* PbGe3 [#160]: PET-OMAD-S (machine-learned potential) lowest optical phonon frequency at Γ (imaginary shown as negative) 21.94 cm⁻¹
* Ti4CrCu3 [#123]: PET-OMat-S (machine-learned potential) heat of formation -0.1 eV per atom
* RuF2Br2 [Cmmm]: HISS (remark: not the ground state) net magnetization 0.4 μB per atom
* Ga2Sc2Se3Te3 [P2/m]: HSE06+D3(BJ) theoretical band gap 0.0 eV
* Te2SeSO8 [Cm], +1% uniaxial strain along [010]: PET-OMat-S (machine-learned potential) volume per atom 16 A^3/atom
* C14H14I2N2OZn [#2]: r2SCAN+D3(BJ)-ATM (remark: doubtful) average electron effective mass 6.35 m_0
* Ti2Fe2Rh2SiAl [#115], fixed Ti2Fe2Rh2GaAl cell: DFT (PBEsol) polycrystalline shear wave velocity 3.026 km/s, Debye temperature from elastic wave velocities 432.7 K
* InMnVH6 [P312]: hybrid DFT (HSE06) (remark: doubtful) theoretical band gap 1.0 eV
* Nb2NiAl3 [R-3m]: DFT (PBEsol) volume per atom 15 A^3/atom
* plutonium monosilicide (PuSi) [#225]: DFT (r2SCAN) (remark: not the ground state; doubtful) VRH shear modulus G 15.61 GPa, Hill-averaged Young's modulus 41.93 GPa, Poisson's ratio νH in the Hill approximation 0.343
* KO2I [#15]: DFT (PBEsol) (remark: without LO-TO splitting) ω_max(Γ) 684 cm⁻¹
* cesium hexafluoroiodate(V) (CsIF6) [#166]: mBJ theoretical minimum direct energy gap 4.917 eV
* CH3N3O2Se [P-1]: r2SCAN+D3(BJ) D_calc 2.399 g/cm^3, nearest-neighbor distance averaged over all atoms 1.267 angstrom, unit cell dimension a 5.727 angstrom, cell length b 6.024 angstrom, c-axis lattice parameter 7.581 angstrom, average Se-site bond length (2 nearest neighbors) 1.611 angstrom
* K2NiF4-type barium orthostannate, uniaxially strained by +1% along [110]: r2SCANh theoretical minimum direct energy gap 4.636 eV, optical transition energy (median) 10.04 eV
* Au3InSn2 [P6/mmm]: MACE-MPA-0 (machine-learned potential) (remark: doubtful: it relaxed to a cell whose proportions differ from the given one's by over 8%) volume per atom 25 A^3/atom
* CsReCl6 [#166], at a pressure of 3 GPa: DFT (r2SCAN) net magnetization 0.2 μB per atom
* Ba2ZnAg3Sn4 [#115]: PET-OMat-S (machine-learned potential) heat of formation -0.4 eV per atom
* Ga3Al2P2Sb3 [#119]: DFT (r2SCAN) average electron effective mass 0.10 m_0
* CrFe2Ni9 [#123]: PBEsol+SOC net magnetization 1.0 μB per atom
* Sn5Ge3O8 [#107]: TM photon energy at which the absorption coefficient reaches 10 μm⁻¹ 2.354 eV, reflectance at 589 nm 30.54 %, index of refraction at 589 nm 3.465, extinction coefficient at 589 nm 0.142, index of refraction at 193 nm 1.558, extinction coefficient at 193 nm 1.187
* Ir12Co2Ni [#87]: DFT (r2SCAN) D_calc 20.06 g/cm^3, nearest-neighbor distance averaged over all atoms 2.662 angstrom, unit cell dimension a 6.000 angstrom, c-axis lattice parameter 11.42 angstrom, average Ni-site bond length (12 nearest neighbors) 2.684 angstrom
* Ba3CaHf2O8 [#164]: DFT (PBEsol) volume per atom 18 A^3/atom
* Cd2FeHgTe4 [#25], uniaxially strained by +0.75% along [010]: PBEsol+DMFT maximum long-time d-shell magnetic moment in the paramagnetic phase 3.866 μB, highest instantaneous on-site magnetic moment of the d electrons 3.891 μB
* Ca4SbSe2Cl [I4/mmm]: hybrid DFT (HSE06) elastic stiffness c33 76.01 GPa, elastic stiffness c44 22.76 GPa, Poisson's ratio νH in the Hill approximation 0.227, longitudinal wave velocity of the polycrystalline aggregate 4.713 km/s, polycrystalline shear wave velocity 2.802 km/s, Debye temperature from elastic wave velocities 304.7 K
* FePd2Ni [#10]: SCAN+rVV10 volume per atom 13 A^3/atom
* MnPd5 [Amm2], +1.5% uniaxial strain along [100]: DFT (PBEsol) longest center-to-vertex distance in the Pd coordination polyhedron 2.764 angstrom, mean strain normal to the load axis -0.456 %
* CoAs2O6 [#162]: WC net magnetization 0.3 μB per atom
* SnSSe [#49]: rVV10 total energy with respect to the Ima2 configuration with 71% unlike-atom pairs 1.220 meV atom⁻¹
* Ta8BP3 [#89]: DFT (LDA) near-Fermi-level density of states (DOS, window half-width ≈ 0.4 eV) 0.550 states/eV per atom
* D022 niobium trialuminide, biaxial ε∥ = -2%, (110) plane: PET-OMAD-S (machine-learned potential) volume per atom 15 A^3/atom
* Ni3Cu2Al [#12]: rSCAN near-Fermi-level density of states (DOS, window half-width ≈ 0.2 eV) 0.432 states/eV per atom
* ZnIn2SnO6 [#146]: hybrid DFT (HSE06) photon energy at which the absorption coefficient reaches 10 μm⁻¹ 4.503 eV, reflectance at 589 nm 10.18 %, index of refraction at 589 nm 1.937, extinction coefficient at 589 nm 0.000, index of refraction at 193 nm 2.129, extinction coefficient at 193 nm 0.364